Mg₃Cd₃S₂Se₄ (P3m1, no. 156) by SevenNet-0 (machine-learned potential) => formation enthalpy -1.0 eV/atom
Sn (P4₃2₁2, no. 96) by r2SCAN => Debye temperature ΘD from the average sound velocity 215.4 K; vs measured: Sn (white, I41/amd): Debye temperature = 189 K
Pd₃Ir₂Fe₂ (R3m, no. 160) by MACE-MPA-0 (machine-learned potential) (remark: without LO-TO splitting) => maximum zone-center phonon frequency (no LO-TO splitting) 260 cm^-1
RhAu8 (I4/mmm), -1.5% uniaxial strain along [001] by PBEsol => cell volume per atom 17 Å3/atom